Simulation summary

When a V3SiC(001) slab (Pnma) (16.7-Å-thick slab) is calculated with HSE06 hybrid DFT (remark: doubtful: it includes the strain energy of another functional's geometry), the E_surf is 2.87 J/m2.

When the (101) surface of Ti-Ta compound TiTa (P4/mmm) (10.3-Å-thick slab) is calculated with r2SCAN meta-GGA, the E_surf is 2.51 J/m2.

We ran HSE06 hybrid DFT on the (0001) surface of ScPd3Au3 (R-3) (9.3 Å film) (remark: doubtful: it includes the strain energy of another functional's geometry) and found that its E_surf is 1.04 J/m2.

We ran HSE06 hybrid DFT on the (110) surface of Pd-Ag compound PdAg8 (I4/mmm) (12.1-Å-thick slab) (remark: doubtful: it includes the strain energy of another functional's geometry) and found that its E_surf is 0.83 J/m2.

When the (001) surface of indium vanadium oxide In2VO5 (Cmcm) (15.4-Å-thick slab) is calculated with HSE06 hybrid DFT (remark: doubtful: it includes the strain energy of another functional's geometry), the E_surf is 0.63 J/m2.

We ran PET-OMat-S (machine-learned potential) on the (110) surface of Mn-Zn compound Mn2Zn5 (C2/c) (8.6-Å-thick slab) (remark: not the ground state) and found that its E_surf is 1.13 J/m2.

When the (001) surface of Rh-Pt compound Rh2Pt (I4/mmm) (11.5-Å-thick slab) is calculated with rev-vdW-DF2 (remark: doubtful: it includes the strain energy of another functional's geometry), the E_surf is 2.95 J/m2.

When the (100) surface of cadmium tin telluride CdSn2Te3 (I4/mmm) (6.6-Å-thick slab) is calculated with DFT (PBEsol), the E_surf is 0.48 J/m2.

We ran HSE06 hybrid DFT on the (110) surface of Hf-Ta-Fe compound Hf5TaFe4 (P4/mmm) (4.4-Å-thick slab) (remark: doubtful: it includes the strain energy of another functional's geometry) and found that its E_surf is 2.51 J/m2.

When a Ga4InP2Sb3(11-20) slab (R3m) (6.3-Å-thick slab) is calculated with DFT (PBEsol), the E_surf is 0.60 J/m2.

When the (001) surface of vanadium cobalt arsenide VCoAs (Pnma) (3.4-Å-thick slab) is calculated with DFT-LDA (remark: doubtful: it includes the strain energy of another functional's geometry), the E_surf is 2.20 J/m2.

When the (100) surface of MgVGe (P4/nmm) (3.8 Å film) is calculated with HSE06 hybrid DFT (remark: doubtful: it includes the strain energy of another functional's geometry), the E_surf is 1.56 J/m2.

We ran r2SCAN meta-GGA on the (001) surface of rhodium molybdenum oxide Rh2MoO6 (P4_2/mnm) (4.5-Å-thick slab) and found that its E_surf is 2.11 J/m2.

When the (100) surface of Ag-Cu compound Ag4Cu3 (I4mm) (7.1-Å-thick slab) is calculated with DFT (PBEsol), the E_surf is 1.37 J/m2.

We ran r2SCAN meta-GGA on the (10-10) surface of Y-Pt-In-Ga compound Y2Pt4InGa (P-3m1) (11.5-Å-thick slab) and found that its E_surf is 1.71 J/m2.

We ran MS1 on the (100) surface of Pt-Cu compound Pt5Cu (C2/m) (17.4-Å-thick slab) (remark: doubtful: it includes the strain energy of another functional's geometry) and found that its E_surf is 2.08 J/m2.